DFT results

1. tetragonal Sc$_2$TiCu (P4/mmm), -0.5% uniaxial strain along [001]: PET-MAD-S 1.6 (machine-learned potential) strain energy per atom 0.095 meV atom⁻¹, tension-positive uniaxial stress -0.309 GPa
2. cubic Cs$_2$LiInCl$_6$ (Fm-3m), on the lattice of Cs2LiFeCl6: DFT (LDA) theoretical band-gap energy 2.71 eV
3. triclinic C$_{12}$H$_{16}$NiO$_2$S$_8$ (P-1): OFR2 conduction-band effective mass 2.67 m_0
4. monoclinic Co$_2$Ti$_3$Ge$_4$ (C2/m): PET-OMat-S (machine-learned potential) formation enthalpy -0.47 eV/atom